DFT results

- Sn2Zr2S5Se3 (Pm): PBE+D3(BJ) average interlayer distance d 5.871 angstrom
- Sn2HfSSe5 (Cm): r2SCAN+D3(BJ) average interlayer distance d 6.208 angstrom